Computed values

Task: estimate the PBEsol result for hexagonal InCuLa [P63/mmc].
Answer: near-Fermi-level density of states (DOS, window half-width ≈ 0.2 eV) 0.835 states/eV per atom, shear modulus (VRH average) 25.88 GPa, modulus of elasticity (Hill average) 67.49 GPa, elastic stiffness c11 131.3 GPa, elastic stiffness c12 58.72 GPa and elastic stiffness c13 47.45 GPa

Q: What does r2SCAN give for rhombohedral MgGe2 [R-3m]?
A: The near-Fermi-level density of states (DOS, window half-width ≈ 0.2 eV) is 0.235 states/eV per atom, the mean Fermi speed is 7.512 10⁵ m/s, the direction-averaged Drude plasma frequency is 4.357 eV, the in-plane Drude plasma frequency is 3.720 eV, the bare c-axis plasma frequency ωp,c is 5.411 eV and the product of resistivity and electron mean free path, averaged over directions is 21.18 10⁻¹⁶ Ω m².

Task: estimate the MS0 result for Au (gold).
Answer: near-Fermi-level density of states (DOS, window half-width ≈ 0.2 eV) 0.280 states/eV per atom, mean Fermi speed 13.52 10⁵ m/s, direction-averaged Drude plasma frequency 9.027 eV and product of resistivity and electron mean free path, averaged over directions 8.281 10⁻¹⁶ Ω m²
In the lab, it shows a plasma energy of 8.9 eV (Drude fit with constant interband permittivity).

Q: What does rev-vdW-DF2 give for L12 Ir3Nb (ε_[110] = +2%, uniaxial)?
A: The near-Fermi-level density of states (DOS, window half-width ≈ 0.2 eV) is 0.421 states/eV per atom, the mean Fermi speed is 5.885 10⁵ m/s, the energy relative to the unstrained structure is 9.341 meV per atom and the uniaxial stress (+ tensile, − compressive) is 9.802 GPa.

Q: What does r2SCAN give for tetragonal CuIr [P4/nmm]?
A: The near-Fermi-level density of states (DOS, window half-width ≈ 0.2 eV) is 0.642 states/eV per atom, the mean Fermi speed is 3.673 10⁵ m/s, the direction-averaged Drude plasma frequency is 4.883 eV, the in-plane Drude plasma frequency is 4.856 eV, the bare c-axis plasma frequency ωp,c is 4.937 eV and the product of resistivity and electron mean free path, averaged over directions is 9.996 10⁻¹⁶ Ω m².

Q: What does HSE06 give for cubic Ga7Cu [Fm-3m]?
A: The near-Fermi-level density of states (DOS, window half-width ≈ 0.2 eV) is 0.267 states/eV per atom.

Task: estimate the BEEF-vdW result for trigonal V2TiCN2 [P3m1] (remark: doubtful: the cells may be in different spin or electronic states, so their differences needn't come from the stated change).
Answer: near-Fermi-level density of states (DOS, window half-width ≈ 0.2 eV) 0.635 states/eV per atom

Task: estimate the LDA result for trigonal TaHf2S2Se4 [P3m1].
Answer: near-Fermi-level density of states (DOS, window half-width ≈ 0.2 eV) 0.315 states/eV per atom

Task: estimate the TM result for NbNiCo4 [F-43m] (on the lattice of NbRhCo4).
Answer: near-Fermi-level density of states (DOS, window half-width ≈ 0.2 eV) 1.443 states/eV per atom, spin polarization around the Fermi energy -67.91 % and largest on-site spin moment 1.419 Bohr magnetons

Task: estimate the AM05 result for SrCaZnGa [F-43m] (on the lattice of SrCaMgGa).
Answer: near-Fermi-level density of states (DOS, window half-width ≈ 0.2 eV) 0.675 states/eV per atom

Q: What does r2SCAN give for orthorhombic WNbO5 [Amm2] (constrained to the RuWO5 lattice)?
A: The near-Fermi-level density of states (DOS, window half-width ≈ 0.2 eV) is 0.350 states/eV per atom.

Q: What does vdW-DF3-opt2 give for trigonal BiHgP [P3m1] (constrained to the HgSbP lattice)?
A: The near-Fermi-level density of states (DOS, window half-width ≈ 0.2 eV) is 0.329 states/eV per atom and the mean Fermi speed is 9.163 10⁵ m/s.

Q: What does HSE06 give for orthorhombic Sn2InPtBa [Imm2]?
A: The near-Fermi-level density of states (DOS, window half-width ≈ 0.2 eV) is 0.342 states/eV per atom.

Q: What does r2SCAN give for MgTiCu2Ga2 [P-3m1] (on the lattice of MgScCu2Ga2)?
A: The near-Fermi-level density of states (DOS, window half-width ≈ 0.2 eV) is 0.328 states/eV per atom, the direction-averaged Drude plasma frequency is 4.548 eV, the in-plane Drude plasma frequency is 4.474 eV, the bare c-axis plasma frequency ωp,c is 4.692 eV, the product of resistivity and electron mean free path, averaged over directions is 14.81 10⁻¹⁶ Ω m² and the in-plane ρ0 × λ (⊥ c) is 14.80 10⁻¹⁶ Ω m².

Task: estimate the LDA result for monoclinic BiMn3I3 [Pm] (constrained to the Zn3BiI3 lattice).
Answer: near-Fermi-level density of states (DOS, window half-width ≈ 0.2 eV) 0.968 states/eV per atom, spin polarization around the Fermi energy -74.11 % and largest on-site spin moment 4.238 Bohr magnetons

Task: estimate the r2SCAN result for InAg [P63/mmc].
Answer: near-Fermi-level density of states (DOS, window half-width ≈ 0.2 eV) 0.416 states/eV per atom and mean Fermi speed 11.00 10⁵ m/s

Q: What does HISS give for tetragonal CdNi6Nb [P4/mmm]?
A: The near-Fermi-level density of states (DOS, window half-width ≈ 0.2 eV) is 0.300 states/eV per atom.

Q: What does HISS+SOC give for HfAlC2 [P4/mmm]?
A: The near-Fermi-level density of states (DOS, window half-width ≈ 0.2 eV) is 0.490 states/eV per atom and the mean Fermi speed is 5.001 10⁵ m/s.

Q: What does WC give for rhombohedral VO (vanadium monoxide) [R-3m]?
A: The near-Fermi-level density of states (DOS, window half-width ≈ 0.2 eV) is 0.713 states/eV per atom and the mean Fermi speed is 4.523 10⁵ m/s.

Task: estimate the r2SCAN result for tetragonal Pd4YMg3 [P4/mmm].
Answer: near-Fermi-level density of states (DOS, window half-width ≈ 0.2 eV) 0.336 states/eV per atom

Task: estimate the r2SCAN+rVV10 result for rhombohedral Ta2GeC [R3m].
Answer: near-Fermi-level density of states (DOS, window half-width ≈ 0.2 eV) 0.268 states/eV per atom and mean Fermi speed 6.183 10⁵ m/s

Q: What does LDA give for cubic ordered In0.5Ga0.5 [Fd-3m]?
A: The near-Fermi-level density of states (DOS, window half-width ≈ 0.2 eV) is 0.444 states/eV per atom.

Task: estimate the HSE06 result for orthorhombic Pd3Mo [Pmmn].
Answer: near-Fermi-level density of states (DOS, window half-width ≈ 0.2 eV) 0.520 states/eV per atom, shear modulus (VRH average) 81.07 GPa, modulus of elasticity (Hill average) 217.9 GPa, VRH Poisson's ratio 0.344, speed of sound (longitudinal, polycrystalline) 5.381 km/s and transverse wave speed cT in a polycrystalline solid 2.625 km/s

Task: estimate the r2SCAN result for HfTi2O [Cmmm].
Answer: near-Fermi-level density of states (DOS, window half-width ≈ 0.2 eV) 0.463 states/eV per atom and mean Fermi speed 3.709 10⁵ m/s